Formula, Symmetry, Theory, Magnetization M [μB per atom]
Hf3Si, P42/n, r2SCAN meta-GGA, 0.0